r2SCAN gives a monoclinic BiSbSe5Sn2(010) slab (Cm, monoclinic) (5.8 Å film) a mean nearest-neighbour (NN) spacing of 2.670 angstrom, a distance between the top and bottom atomic planes of the slab of 3.224 angstrom and a shortest interatomic distance of 2.558 angstrom. PBEsol gives a tetragonal CoGePr(100) slab (P4/nmm, tetragonal) (6.1 Å film) a density of states within about 0.2 eV of the Fermi energy of 2.795 states/eV per atom and a largest local magnetic moment (spin contribution) of 2.109 μ_B.